Simulation summary

PBEsol on HSE06 geometries run on hexagonal La2O3 (P-3m1), Hf on La's site next to Y on La's site, charge 0, spin 1/2, about C1 symmetry, nucleus: Y with 5 O at 2.22 to 2.43 Å, part of the defect, 3.58 Å from the atom with the most spin finished: spin-up minus spin-down electron count in the atom's Voronoi cell = 0.063 electrons